compound; space group; case; theory; result
Sr2Pb; Pnma, No. 62; (001) surface plane, 10.1 Å film; PBEsol; "mean distance to the nearest neighbour 3.335 Å; distance between the film's outermost nuclei 8.401 Å; shortest distance between two atoms 3.305 Å"
CaY2Pd; P4/mmm, No. 123; (110) surface plane, 5.0 Å film; r2SCAN; "mean distance to the nearest neighbour 2.967 Å; distance between the film's outermost nuclei 2.594 Å; shortest distance between two atoms 2.749 Å"
CrZn4; -; (110)-oriented film, about 13 Å thick ({210} on the underlying cubic axes), with Cu for the outermost Zn; PBEsol; "mean distance to the nearest neighbour 2.547 Å; height between the outermost atoms 11.14 Å; distance from a replaced site to the nearest atom of the rest of the film 2.415 Å"
Pt7Sn3; C2/m, No. 12; (100) surface plane, 15.2 Å film; PBEsol; "mean distance to the nearest neighbour 2.713 Å; distance between the film's outermost nuclei 13.44 Å; shortest distance between two atoms 2.684 Å"
tetragonal Rh2CoSb; -; (100) surface plane, 3.9 Å film; r2SCAN; "mean distance to the nearest neighbour 2.597 Å; distance between the film's outermost nuclei 2.493 Å; shortest distance between two atoms 2.573 Å"
Cd3SSeTe; Cc; (010) surface, 7.5 Å film; HSE06; "mean distance to the nearest neighbour 2.567 Å; distance between the film's outermost nuclei 6.089 Å; shortest distance between two atoms 2.435 Å"
InGa4NAs4; R3m, No. 160; (11-20) surface plane, 3.9 Å film; r2SCAN; "mean distance to the nearest neighbour 2.248 Å; distance between the film's outermost nuclei 2.658 Å; shortest distance between two atoms 1.846 Å"
TiAgIn; C2/m, No. 12; (100) surface plane, 21.4 Å film; r2SCAN; "mean distance to the nearest neighbour 2.851 Å; distance between the film's outermost nuclei 19.56 Å; shortest distance between two atoms 2.785 Å"